Calculations on the adsorbed product of the step Ge-O-H* + Hf(NMe2)4 → Ge-O-Hf(NMe2)3* + HNMe2 (earlier: GeCl4 binds at O-H and loses Cl as HCl, then H2O replaces the grafted group's Cl with OH, releasing HCl (three times)) on (101) surface of α-cristobalite SiO<sub>2</sub> with a single-silanol density of 4.9 nm⁻² (surface concentration Γ = 0.61 nm⁻²) with r²SCAN on r²SCAN+rVV10 geometries (remark: the product may have lower forms) yield a shift of the vacuum level by the adsorbate (relative to the adsorbate-free surface) of -0.12 eV.